Simulation summary

Formula, Space group, Case, Functional, Remark, Fermi contact term for ⁶⁹Ga [MHz], Dipolar hyperfine coupling T(⁶⁹Ga) (A∥ = A_iso + 2T) [MHz]
β-Ga2O3, "C2/m, no. 12", "(Li_Ga + Sn_Ga) complex, charge +1, spin 1, on the Ga site with 4 O at a mean 1.84 Å and the Ga site with 6 O at a mean 2.00 Å, about Cs symmetry, nucleus: Ga with 6 O at 1.93 to 2.07 Å, 2.01 Å from the atom with the most spin, mean of 2 alike", HSE06, the isotropic part lacks core polarization, -29.0, -0.30
wurtzite GaN, P63mc, "Mn on Ga's site next to Zn on Ga's site, charge -1, spin 2, about Cs symmetry, nucleus: Ga with 4 N at 1.95 Å, 3.2 Å from the atom with the most spin, mean of 2 alike", HSE06, the isotropic part lacks core polarization, 8.83, 0.68
ZnGaInO4, "P2/m, no. 10", "(Li_Zn + W_In) complex, Ga and Zn ordered in rows, charge +1, spin 1/2, on the In site with 6 O at a mean 2.19 Å, about C1 symmetry, nucleus: Ga with 5 O at 1.84 to 2.11 Å, 3.6 Å from the atom with the most spin", HSE06, sensitive to the k-mesh; the isotropic part lacks core polarization, 26.8, 1.46
zinc-blende GaAs, "F-43m, no. 216", "(O_As + Sn_Ga) complex, charge +1, spin 1/2, about C3v symmetry, nucleus: Ga with 4 As at 2.44 to 2.47 Å, 4.15 Å from the atom with the most spin, mean of 3 alike", HSE06, this charge is never the stable one; the isotropic part lacks core polarization, 25.1, 6.59
zinc-blende GaP, F-43m, "vacancy of P next to interstitial H, charge +1, spin 1/2, about Cs symmetry, nucleus: Ga with 4 P at 2.36 to 2.38 Å, 3.87 Å from the atom with the most spin, mean of 2 alike", r2SCAN on HSE06 geometries, this charge is never the stable one; the isotropic part lacks core polarization; in a test radical the isotropic part was over 25% off the all-electron value, 73.0, 3.73